Calculated properties

Crystal & System & Method & Remark & Result \\
\hline
an isolated pair of neutral K and Se atoms & lowest electronic state found, relative to the separate atoms & scalar-relativistic MP2 & not checked against measurements & interaction energy (0.4 Å apart) 2322.2 eV; interaction energy (0.45 Å apart) 1692.2 eV; interaction energy (0.5 Å apart) 1218.1 eV; interaction energy (0.6 Å apart) 677.8 eV; interaction energy (0.7 Å apart) 414.7 eV; interaction energy (0.8 Å apart) 270.0 eV \\
pair of neutral Mg and Pd atoms in vacuum & ΔE = E$_{pair}$ − ΣE_atom, lowest electronic state identified & scalar-relativistic CCSD(T) & not checked against measurements & interaction energy (0.5 Å apart) 1063.8 eV; interaction energy (0.7 Å apart) 363.2 eV; interaction energy (0.8 Å apart) 228.0 eV; interaction energy (0.9 Å apart) 146.2 eV; interaction energy (1 Å apart) 93.78 eV; interaction energy (1.1 Å apart) 59.14 eV \\
an isolated pair of neutral H and Ru atoms & lowest electronic state found, relative to the separate atoms & scalar-relativistic LDA & not checked against measurements & interaction energy (0.05 Å apart) 8339.1 eV; interaction energy (0.07 Å apart) 5215.2 eV; interaction energy (0.1 Å apart) 3045.6 eV; interaction energy (0.125 Å apart) 2108.6 eV; interaction energy (0.15 Å apart) 1529.2 eV; interaction energy (0.2 Å apart) 894.1 eV \\
an isolated pair of neutral K and I atoms & lowest electronic state found, relative to the separate atoms & scalar-relativistic PBE0 & not checked against measurements & interaction energy (0.6 Å apart) 1024.2 eV; interaction energy (0.7 Å apart) 616.0 eV; interaction energy (0.8 Å apart) 396.4 eV; interaction energy (0.9 Å apart) 266.3 eV; interaction energy (1 Å apart) 184.2 eV; interaction energy (1.1 Å apart) 128.6 eV \\
single gas-phase pair of neutral Al atoms & ΔE = E$_{pair}$ − ΣE_atom, lowest electronic state identified & scalar-relativistic r2SCAN & not checked against measurements & interaction energy (0.35 Å apart) 1117.2 eV; interaction energy (0.4 Å apart) 816.4 eV; interaction energy (0.45 Å apart) 623.9 eV; interaction energy (0.5 Å apart) 494.4 eV; interaction energy (0.6 Å apart) 291.3 eV; interaction energy (0.7 Å apart) 171.0 eV \\
pair of neutral Tc and Ir atoms in vacuum & ΔE = E$_{pair}$ − ΣE_atom, lowest electronic state identified & scalar-relativistic MP2 & not checked against measurements; lacks spin-orbit coupling, which matters here; far from CCSD(T), as second order isn't enough & interaction energy (1.5 Å apart) 13.20 eV; interaction energy (1.6 Å apart) 4.873 eV \\
an isolated pair of neutral Ge and Se atoms & lowest electronic state found, relative to the separate atoms & scalar-relativistic LDA & not checked against measurements & interaction energy (1.2 Å apart) 43.13 eV; interaction energy (1.3 Å apart) 25.65 eV; interaction energy (1.4 Å apart) 13.99 eV; interaction energy (1.5 Å apart) 6.209 eV; interaction energy (1.6 Å apart) 1.081 eV; interaction energy (1.8 Å apart) -4.281 eV \\
pair of neutral Co and Mo atoms in vacuum & ΔE = E$_{pair}$ − ΣE_atom, lowest electronic state identified & scalar-relativistic r2SCAN & not checked against measurements; r2SCAN's free Co atom has a configuration that isn't the lowest in CCSD(T) & interaction energy (1.5 Å apart) 5.198 eV; interaction energy (1.6 Å apart) 2.293 eV; interaction energy (1.8 Å apart) -0.096 eV; interaction energy (2 Å apart) -0.928 eV \\
pair of neutral Ni and Sb atoms in vacuum & ΔE = E$_{pair}$ − ΣE_atom, lowest electronic state identified & scalar-relativistic ωB97M-V & not checked against measurements & interaction energy (0.7 Å apart) 660.8 eV; interaction energy (0.8 Å apart) 404.8 eV; interaction energy (0.9 Å apart) 254.8 eV; interaction energy (1 Å apart) 159.6 eV; interaction energy (1.1 Å apart) 98.84 eV; interaction energy (1.2 Å apart) 61.83 eV \\
pair of neutral P and Fe atoms in vacuum & ΔE = E$_{pair}$ − ΣE_atom, lowest electronic state identified & scalar-relativistic r2SCAN & not checked against measurements & interaction energy (1.8 Å apart) -1.874 eV; interaction energy (2 Å apart) -2.569 eV \\
pair of neutral He and Fe atoms in vacuum & ΔE = E$_{pair}$ − ΣE_atom, lowest electronic state identified & scalar-relativistic Hartree-Fock & not checked against measurements & interaction energy (1.2 Å apart) 6.193 eV; interaction energy (1.3 Å apart) 4.373 eV; interaction energy (1.4 Å apart) 3.201 eV; interaction energy (1.5 Å apart) 2.429 eV; interaction energy (1.6 Å apart) 1.901 eV; interaction energy (1.8 Å apart) 1.240 eV \\
pair of neutral S and Ni atoms in vacuum & ΔE = E$_{pair}$ − ΣE_atom, lowest electronic state identified & scalar-relativistic CCSD(T) & not checked against measurements; less sure, as one determinant describes the pair poorly & interaction energy (0.6 Å apart) 492.6 eV; interaction energy (1.8 Å apart) -3.079 eV \\
an isolated pair of neutral Si and W atoms & lowest electronic state found, relative to the separate atoms & scalar-relativistic PBE0 & not checked against measurements; lacks spin-orbit coupling, which matters here & interaction energy (0.9 Å apart) 185.5 eV; interaction energy (1 Å apart) 117.7 eV; interaction energy (1.1 Å apart) 74.56 eV; interaction energy (1.2 Å apart) 47.71 eV; interaction energy (1.3 Å apart) 30.12 eV; interaction energy (1.4 Å apart) 18.54 eV \\
pair of neutral Sb and Pb atoms in vacuum & ΔE = E$_{pair}$ − ΣE_atom, lowest electronic state identified & scalar-relativistic ωB97M-V & not checked against measurements; lacks spin-orbit coupling, which matters here & interaction energy (2 Å apart) 3.104 eV; interaction energy (2.2 Å apart) -0.190 eV; interaction energy (2.4 Å apart) -1.494 eV \\
an isolated pair of neutral Sc and Ag atoms & lowest electronic state found, relative to the separate atoms & scalar-relativistic CCSD(T) & not checked against measurements & interaction energy (2.2 Å apart) -0.286 eV; interaction energy (2.4 Å apart) -0.933 eV \\
pair of neutral Ne and Ti atoms in vacuum & ΔE = E$_{pair}$ − ΣE_atom, lowest electronic state identified & scalar-relativistic LDA & not checked against measurements & interaction energy (0.125 Å apart) 10888.2 eV; interaction energy (0.15 Å apart) 7933.6 eV; interaction energy (0.2 Å apart) 4559.7 eV; interaction energy (0.25 Å apart) 2839.3 eV; interaction energy (0.3 Å apart) 1896.3 eV; interaction energy (0.35 Å apart) 1341.4 eV \\